DFT results

transition-state theory on rev-vdW-DF2//r2SCAN+rVV10 run on methylated a-SiO2 (SiOCH model) with 2.8 Si-CH3 and 1.4 OH per nm², tetrakis(dimethylamido)hafnium adsorbed on a full inhibitor layer of (dimethylamino)trimethylsilane (bound by SiMe3(NMe2) + H* → SiC3H9* + C2H7N; 0.7 per nm²), 1.45 nm² supercell (remark: not checked against measurements; one patch of a glass that a learned potential made; the slab may have a lower form; with estimated vibrations) finished: Arrhenius Ea for molecular desorption at 250 °C = 0.66 eV, log10 of the molecular desorption rate constant in s⁻¹ at 150 °C = 11.3, log10 of the molecular desorption rate constant in s⁻¹ at 250 °C = 12.8